## (11-20)-oriented trigonal YScCu2O4 surface (P-3m1), 6.7 Å slab
r²SCAN results
E_vac − E_VBM: 4.19 eV

## (101)-oriented tetragonal Pb2SSe surface (I41/amd), 10.7 Å slab
HSE results
E_vac − E_VBM: 4.82 eV

## (110)-oriented orthorhombic Sr2HgAsSb surface (Cmc21), 8.8 Å slab
r²SCAN results
E_vac − E_VBM: 2.96 eV

## (11-20)-oriented trigonal NaLi2LaP2 surface (P-3m1), 6.4 Å slab
HSE12 results
E_vac − E_VBM: 4.21 eV

## (11-20)-oriented hexagonal YCuSi surface (P63/mmc), 4.1 Å slab
r²SCAN results
E_vac − E_VBM: 3.85 eV

## CsAuTe (Pmma), (001) surface, 14.5 Å film
HSE results
E_vac − E_VBM: 3.82 eV

## (0001)-oriented hexagonal K3Bi surface (P63/mmc), 16.3 Å slab
r²SCAN results
E_vac − E_VBM: 2.39 eV

## (100)-oriented monoclinic AuAsO3 surface (C2/m), 7.3 Å slab
HLE17 results
E_vac − E_VBM: 7.67 eV

## (110)-oriented orthorhombic MgLa2O4 surface (Cmce), 10.0 Å slab
GGA-PBEsol results
E_vac − E_VBM: 4.75 eV

## (100)-oriented tetragonal Cs2CuAuBr6 surface (I4/mmm), 3.8 Å slab
HISS+SOC results
E_vac − E_VBM: 6.67 eV

## (010)-oriented monoclinic Ga5AlP4As2 surface (Cm), 5.8 Å slab
HSE results
E_vac − E_VBM: 5.88 eV

## Zr3Se4Te2, two-dimensional crystal
r²SCAN+SOC results
E_vac − E_VBM: 5.17 eV

## (100)-oriented orthorhombic SrS3 surface (Aea2), 10.1 Å slab
GGA-PBEsol results
E_vac − E_VBM: 4.46 eV

## (100)-oriented tetragonal Sr2TiPtO6 surface (I4/m), 11.0 Å slab
r²SCAN results
E_vac − E_VBM: 5.70 eV

## (010)-oriented monoclinic MgCdTe2 surface (C2/m), 4.2 Å slab
HSE results
E_vac − E_VBM: 5.42 eV

## (110)-oriented zinc-blende CdSe surface, 10.8 Å slab
LDA results
E_vac − E_VBM: 5.85 eV
observed: CdSe (wurtzite, P63mc): ionisation energy = 6.62 eV ((110) face, photothreshold)

## CdHg4SSe4 (Imm2), (010) surface, 8.6 Å film
r²SCAN results
E_vac − E_VBM: 5.65 eV

## (11-20)-oriented rhombohedral Zn4S3Te surface (R3m), 7.8 Å slab
r²SCAN+D3(BJ)-ATM results
E_vac − E_VBM: 5.77 eV

## Ag2SiSe3 (Cmc21), (100) surface, 12.0 Å film
HISS results
E_vac − E_VBM: 6.34 eV

## (001)-oriented orthorhombic TlI3 surface (Pnma), 4.8 Å slab
optPBE-vdW results
E_vac − E_VBM: 6.20 eV

## (010)-oriented monoclinic LiCdInSe3 surface (Cm), 10.5 Å slab
vdW-DF-C09 results
E_vac − E_VBM: 5.89 eV

## MgMnF4 (C2/c), (001) surface, 3.6 Å film
GGA-PBEsol results
E_vac − E_VBM: 5.80 eV

## monoclinic GeBiSbTe4 (Pm), two-dimensional crystal, 1L
HSE results
remark: doubtful
E_vac − E_VBM: 5.47 eV

## Ca2MnI6, neutral Mn-on-Ca antisite in a sheet, 36-atom cell
r²SCAN results
E_vac − E_VBM: 6.45 eV

## monoclinic In2Ga2Se3Te (Pm), two-dimensional crystal, 2-layer slab
r²SCAN+D3(BJ)-ATM results
remark: doubtful
E_vac − E_VBM: 5.56 eV

## (010)-oriented monoclinic LiPoO2Br surface (P21/m), 8.2 Å slab
r²SCAN results
E_vac − E_VBM: 6.65 eV

## (010)-oriented monoclinic Hg2Zn3S4Se surface (Cm), 7.9 Å slab
vdW-DF-cx results
E_vac − E_VBM: 5.68 eV

## (100)-oriented monoclinic CsCu2Cl2I surface (P21/m), 14.1 Å slab
HSE12s results
E_vac − E_VBM: 5.74 eV

## InGaSe3 (Cmc21), sheet, 1 layer
HSEsol results
E_vac − E_VBM: 6.72 eV

## (010)-oriented rhombohedral Pb2Cd2SnSe5 surface (R-3m), 8.4 Å slab
LDA results
E_vac − E_VBM: 4.95 eV

## LiCl, (110)-oriented slab, ≈12-Å-thick layer
PBEsol+D3(BJ) results
E_vac − E_VBM: 5.70 eV

## Hf4ZrSe8Te2, sheet
sX-LDA results
E_vac − E_VBM: 5.47 eV